Computed values

Compound & Space group & Theory & m$_e$* [m₀] \\
\hline
PaLiNS & #166 & r2SCAN meta-GGA & 4.20 \\
NbRb$_5$O$_4$F$_2$ & #38 & r2SCAN meta-GGA & 0.59 \\